Computed values

- a free-standing (0001) film of 7 cation layers cut from α (corundum, R-3c) Al2O3, indexed on a 4.8 × 4.8 × 13.0 Å cell, 2×2 cell, bare, doped with 2 Ca for Al and 1 O vacancy per 78 Å² cell, dopants in the outermost cation layer: LDA on r2SCAN+rVV10 geometries (remark: not checked against measurements) solution energy (taking up rock-salt CaO and giving off corundum) 0.978 eV per Ca, dopant-induced shift in the vacuum-level step ΔE_vac (dopant side minus far side) 1.14 eV